Calculations on a neutral S vacancy (site 2 of 2) in RbKSc₂S₄ (rubidium potassium scandium sulfide) (P6̄m2, #187) (cell size N_atoms = 32) with AM05 (remark: doubtful) yield a calculated widest gap near the Fermi level of 1.418 eV.